DFT results

Task: estimate the DFT (PBEsol) result for an isolated Mo adatom on Ta(110) whose top layer contains Co at a fraction of 1/4 (remark: the adatom is metastable, as it's lower once it enters or rearranges the surface; the added element's arrangement is assumed).
Answer: energy change on exchange with a surface atom -0.465 eV

Q: What does DFT (PBEsol) give for an Al adatom on Mo(100)?
A: The energy change on exchange with a surface atom is 0.024 eV.